Calculated properties

With DFT-LDA, we obtain for a Hf2IrCo2(100) slab (P4/mbm) (film thickness 9.9 Å) (remark: doubtful) a D(E) averaged from about 0.2 eV below to about 0.2 eV above EF of 1.158 states/eV per atom.
Calculations on a FeIr5(010) slab (Cm) (film thickness 5.4 Å) with r2SCAN meta-GGA yield a D(E) averaged from about 0.2 eV below to about 0.2 eV above EF of 1.240 states/eV per atom, a spin polarization around the Fermi energy of -2.35 % and a maximum local spin moment of 3.335 Bohr magnetons.